Computed values

Within HSE06, with r2SCAN's spin-orbit correction, tetragonal BaSe₃ [P-42₁m] is found to have a calculated photodiode band gap of 1.85 eV.

orthorhombic BaIn₂Te₄ [Cccm] was studied in HSE06, with r2SCAN's spin-orbit correction, where its calculated photodiode band gap equals 1.46 eV.